| compound | symmetry | system | theory | result |
|---|---|---|---|---|
| orthorhombic F₅GaMg | C222₁, No. 20 | H in an interstitial position (Hᵢ) | DD-RSH-CAM | (+/−) transition level above the valence band 9.77 eV; (+/−) transition level below the conduction band 3.08 eV |
| monoclinic O₂Zr | P2₁/c, No. 14 | oxygen divacancy (Va(O)–Va(O)) | HSE06 | (+/0) donor level above the valence band 4.05 eV; (+/0) donor level below the conduction band 1.16 eV; (0/−) acceptor level above the valence band 4.75 eV; (0/−) acceptor level below the conduction band 0.46 eV; (−/2−) double acceptor level above the valence band 5.02 eV; (−/2−) double acceptor level below the conduction band 0.19 eV |